PET-OMAD-S (machine-learned potential) gives SiGa in P63mc (at 2 GPa) a volume of 20.3 Å³/atom.
PBEsol predicts that PbRu3O8 in Cmmm (-1% biaxial strain in the (001) plane) has a volume of 11.4 Å³/atom.
PBEsol gives K2BaGeO4 in I-4, tetragonal a volume of 19.9 Å³/atom.
PW91 gives B2 CoAl in Pm-3m, cubic (external pressure of 3 GPa) a volume of 11.4 Å³/atom.